When Ge₃SSeTe [P3m1, No. 156] is calculated with PBE (remark: doubtful: it includes the strain energy of another functional's geometry), the enthalpy of formation is -0.2 eV per atom.